DFT (PBEsol) predicts that NbRu2Zr [#123] has a minimum optical phonon frequency ω_min at the Γ point (imaginary modes negative) of 120.6 1/cm.
hybrid DFT (HSE06) predicts that AgInZr2 [#123] has a formation energy from the elements of -0.19 eV per atom.
DFT (r2SCAN) predicts that Ga4PSb3 [Cm] (-0.8% biaxial strain in the (001) plane) has a calculated bandgap energy of 0.00 eV.
WC gives antiperovskite Mn3NSn [#221] a net magnetization of 1.86 μ_B/atom. Experimentally, it has a saturation moment per atom of 0.396 μB (perovskite, ferromagnetic, per Mn atom).
hybrid DFT (HSE06) gives ErSi2 (erbium disilicide) [#141] (remark: doubtful: it relaxed to a cell whose proportions differ from the given one's by over 8%) a calculated bandgap energy of 0.00 eV.
HISS+SOC gives CdCl6RhTl [#149] (+1% biaxial strain parallel to (10-10)) a V/N of 29.1 Å^3/atom.
DFT (r2SCAN) gives ordered Ba0.5Sr0.5Ga [#123] an electronic density of states near the Fermi level (within about 0.2 eV) of 0.552 states/eV per atom, an average band velocity magnitude at EF of 5.961 10⁵ m/s, a Drude plasma energy ħω_p averaged over directions of 4.581 eV, an in-plane Drude plasma frequency of 5.165 eV, a ħω_p,c of 3.097 eV and a ρ0λ averaged over transport directions of 16.82 10⁻¹⁶ Ω m².
SevenNet-l3i5 (machine-learned potential) predicts that Ba3In4O9 [#155] has a G_VRH of 41.29 GPa, a polycrystalline Young's modulus (Hill) of 109.4 GPa, a c11 of 179.5 GPa, a c12 of 80.76 GPa, a c13 of 52.05 GPa and a c33 of 206.0 GPa.
GW (G0W0 from r²SCAN) gives Cu4In3O8Y [#166] a calculated bandgap energy of 2.17 eV.
DFT (PBEsol) gives Au3Hf2Rh [#99] (uniaxial [110] strain of +0.5%) a minimum optical phonon frequency ω_min at the Γ point (imaginary modes negative) of 69.27 1/cm.
hybrid DFT (HSE06) gives Cd4MgSTe4 [R3m] a calculated bandgap energy of 1.25 eV.
DFT (PBEsol) predicts that YPdZn2Al [Imm2] has a minimum optical phonon frequency ω_min at the Γ point (imaginary modes negative) of 103.1 1/cm.
DFT (r2SCAN) gives B2CaSe4 [#66] a minimum optical phonon frequency ω_min at the Γ point (imaginary modes negative) of 53.53 1/cm, a one-third of the trace of the high-frequency dielectric tensor of 5.820 and an isotropically averaged refractive index n(λ → ∞) of 2.413.
DFT (PBEsol) predicts that Cu3GaTi2 [#166] has an electronic density of states near the Fermi level (within about 0.2 eV) of 0.736 states/eV per atom, a spin polarization around the Fermi energy of 11.72 %, a G_VRH of 77.80 GPa, a polycrystalline Young's modulus (Hill) of 198.6 GPa, a c11 of 253.0 GPa and a c12 of 96.99 GPa.
vdW-DF2 gives PbSnSeS [Pmm2] (remark: doubtful: the gap is so narrow that the bands may be inverted) a directionally averaged hole effective mass (harmonic mean) of 0.136 m0.
hybrid DFT (HSE06) gives AuScY [#107] an electronic density of states near the Fermi level (within about 0.2 eV) of 0.617 states/eV per atom and an average band velocity magnitude at EF of 4.001 10⁵ m/s.